Simulation summary

Ni7SbP2 [I4/mmm, #139] / r²SCAN / mean Bader basin volume V_Bader of Ni: 11.0 Å^3 / mean Bader basin volume V_Bader of Sb: 16.7 Å^3 / mean Bader basin volume V_Bader of P: 13.1 Å^3
MnIr2Pt [P4/mmm] / r²SCAN / mean Bader basin volume V_Bader of Mn: 9.1 Å^3 / mean Bader basin volume V_Bader of Ir: 16.0 Å^3 / mean Bader basin volume V_Bader of Pt: 16.0 Å^3
BaNi4As2 [R-3m, #166] / r²SCAN / mean Bader basin volume V_Bader of Ba: 26.5 Å^3 / mean Bader basin volume V_Bader of Ni: 11.9 Å^3 / mean Bader basin volume V_Bader of As: 20.4 Å^3
SrLa3Mn4O12 [Im-3m, #229] / r2SCAN+U / mean Bader basin volume V_Bader of Sr: 15.7 Å^3 / mean Bader basin volume V_Bader of La: 17.5 Å^3 / mean Bader basin volume V_Bader of Mn: 6.9 Å^3 / mean Bader basin volume V_Bader of O: 11.6 Å^3
Sc2Se5O13 [P-1, #2] / r2SCAN+rVV10 / mean Bader basin volume V_Bader of Sc: 8.4 Å^3 / mean Bader basin volume V_Bader of Se: 13.9 Å^3 / mean Bader basin volume V_Bader of O: 13.7 Å^3
La2Pd2SbAs [P-6m2, #187] / r²SCAN / mean Bader basin volume V_Bader of La: 22.1 Å^3 / mean Bader basin volume V_Bader of Pd: 22.8 Å^3 / mean Bader basin volume V_Bader of Sb: 28.8 Å^3 / mean Bader basin volume V_Bader of As: 25.6 Å^3
C12H19N3O5 [C2, #5] / r2SCAN+rVV10 / mean Bader basin volume V_Bader of C: 7.4 Å^3 / mean Bader basin volume V_Bader of H: 5.4 Å^3 / mean Bader basin volume V_Bader of O: 15.6 Å^3 / mean Bader basin volume V_Bader of N: 15.1 Å^3
Sr2RhIrO8 [P-1] / r²SCAN / mean Bader basin volume V_Bader of Sr: 16.8 Å^3 / mean Bader basin volume V_Bader of Rh: 10.3 Å^3 / mean Bader basin volume V_Bader of Ir: 10.6 Å^3 / mean Bader basin volume V_Bader of O: 14.7 Å^3
CuAl [P213, #198] / r²SCAN / mean Bader basin volume V_Bader of Cu: 18.2 Å^3 / mean Bader basin volume V_Bader of Al: 8.5 Å^3
RbKNaH3 [P21/m, #11] / r²SCAN / mean Bader basin volume V_Bader of Rb: 30.7 Å^3 / mean Bader basin volume V_Bader of K: 23.7 Å^3 / mean Bader basin volume V_Bader of Na: 10.9 Å^3 / mean Bader basin volume V_Bader of H: 20.0 Å^3
Sr2ScInSe5 [Cmc21, #36] / r2SCAN+rVV10 / mean Bader basin volume V_Bader of Sr: 19.4 Å^3 / mean Bader basin volume V_Bader of Sc: 11.2 Å^3 / mean Bader basin volume V_Bader of In: 19.0 Å^3 / mean Bader basin volume V_Bader of Se: 33.8 Å^3
Ca2MoF8 [C2/m] / r2SCAN+U / mean Bader basin volume V_Bader of Ca: 11.8 Å^3 / mean Bader basin volume V_Bader of Mo: 10.4 Å^3 / mean Bader basin volume V_Bader of F: 15.0 Å^3
Pd2As2O7 [C2/m, #12] / r²SCAN / mean Bader basin volume V_Bader of Pd: 19.6 Å^3 / mean Bader basin volume V_Bader of As: 7.9 Å^3 / mean Bader basin volume V_Bader of O: 14.4 Å^3
AgIn(SO4)2 [C2/m, #12] / r²SCAN / mean Bader basin volume V_Bader of Ag: 20.0 Å^3 / mean Bader basin volume V_Bader of In: 11.2 Å^3 / mean Bader basin volume V_Bader of S: 3.6 Å^3 / mean Bader basin volume V_Bader of O: 15.1 Å^3
Cs2Sc2HfTe6 [C2/m, #12] / r2SCAN+rVV10 / mean Bader basin volume V_Bader of Cs: 39.4 Å^3 / mean Bader basin volume V_Bader of Sc: 11.9 Å^3 / mean Bader basin volume V_Bader of Hf: 15.0 Å^3 / mean Bader basin volume V_Bader of Te: 45.7 Å^3
V4MnSi3 [I4/mcm, #140] / r²SCAN / mean Bader basin volume V_Bader of V: 10.4 Å^3 / mean Bader basin volume V_Bader of Mn: 11.4 Å^3 / mean Bader basin volume V_Bader of Si: 16.1 Å^3